Simulation summary

DFT-PBEsol predicts that ordered Nb0.5Ta0.5Ga3 (C2/m) has an average distance from the Ta site to its 12 nearest neighbors of 2.813 Å.